First-principles data

| formula | system | method | remark | result |
|---|---|---|---|---|
| substitutional fluorine impurity (F_O) in low-density (5.24 g cm⁻³) amorphous InGaZnO₄ | Fermi level at Ec, μ referenced to ½E[F₂] and ½E[O₂] | DD-PBE0 | a learned potential made the glass; not checked against measurements; some of its traps are shallow in r2SCAN, and may ionise in a larger cell | standard deviation of the site-dependent formation energy for the charge state q = -1 0.39 eV |
| interstitial H in amorphous In-Ga oxide (In:Ga = 1:2) | Fermi level at the conduction band minimum, against ½H2 | HSE06 (relaxed in HSE06) | a learned potential made the glass; not checked against measurements | standard deviation of the site-dependent formation energy for the charge state q = +1 0.28 eV; site-to-site standard deviation of the defect formation energy (q = -1, hydride only for q = -1) 0.29 eV |
| amorphous indium gallium zinc oxide (In:Ga:Zn = 4:1:1 in atomic ratio) with interstitial fluorine | Fermi energy at EC, chemical potential set by ½F₂ | DD-PBE0 | a learned potential made the glass; not checked against measurements | standard deviation of the site-dependent formation energy for the charge state q = -1 0.24 eV |
| amorphous indium gallium zinc oxide (In:Ga:Zn = 1:1:2 in atomic ratio) with interstitial fluorine | Fermi energy at EC, chemical potential set by ½F₂ | r²SCAN | a learned potential made the glass; not checked against measurements | standard deviation of the site-dependent formation energy for the charge state q = -1 0.30 eV |
| N on O's site in amorphous In-Ga-Zn oxide (In:Ga:Zn = 1:2:1) | Fermi level at the conduction band minimum, against ½N2 and ½O2 | HISS | a learned potential made the glass; not checked against measurements, and a related check on crystals missed | standard deviation of the site-dependent formation energy for the charge state q = +1 0.63 eV; standard deviation of the site-dependent formation energy for the charge state q = -1 0.35 eV |
| Cl dopant at the O site of amorphous Ga-Zn-O with cation ratio Ga:Zn = 1:5 | Fermi level at Ec, μ referenced to ½E[Cl₂] and ½E[O₂] | DD-PBE0 | a learned potential made the glass; not checked against measurements | standard deviation of the site-dependent formation energy for the charge state q = +1 0.66 eV |
| an O vacancy holding two H in amorphous In-Ga-Zn oxide (In:Ga:Zn = 1:3:6) | Fermi level at the conduction band minimum, against ½O2 and ½H2 | r²SCAN | a learned potential made the glass; not checked against measurements | standard deviation of the site-dependent formation energy for the charge state q = +2 0.14 eV; standard deviation of the site-dependent formation energy for the charge state q = 0 0.36 eV |
| an O vacancy holding one H in amorphous In-Ga-Zn oxide (In:Ga:Zn = 5:1:3) | Fermi level at the conduction band minimum, against ½O2 and ½H2 | HISS | a learned potential made the glass; not checked against measurements | standard deviation of the site-dependent formation energy for the charge state q = +1 0.39 eV |